Calculations on Pd₂CrSe₄ in P4₁22 with r²SCAN yield a bulk modulus of 89 GPa.
With r²SCAN, we obtain for Ag₆AuZn₂ in C2/m a bulk modulus of 106 GPa.
With r²SCAN, we obtain for CaCu5-type LaNi5 in P6/mmm a bulk modulus of 147 GPa. When LaNi5 (P6/mmm) is measured, the bulk modulus is 127 GPa (hexagonal).
Calculations on C₃₈H₂₄Co₂N₆O₁₀ in P1̄ with r2SCAN+rVV10 yield a bulk modulus of 29 GPa.
Calculations on Hg₃CdS₄ in I4̄2m with r2SCAN+rVV10 yield a bulk modulus of 62 GPa.
With r2SCAN+rVV10, we obtain for Rb₂MgBr₄ in I4/mmm a bulk modulus of 21 GPa.
Calculations on LaFe₂P₂ in I4/mmm with r²SCAN yield a bulk modulus of 96 GPa.
With r2SCAN+U, we obtain for SrCo3O(PO4)3 in P21/m a bulk modulus of 95 GPa.